DFT-PBEsol gives the band of the bend of H bonded to two Si (mixed with the bend of SiH bonded to two Si; the higher in wavenumber of 2 such; one mode per cell) at the reacting site after the step H* + H* → H2(g) (with both atoms from the first of two neighbouring top atoms that aren't dimerised (SiH-H and SiH-H); each site atom also has an outer H) on Si(001)(2×1)-H (2.4 nm² surface cell) (remark: the product may have lower forms) a harmonic frequency of 793 1/cm.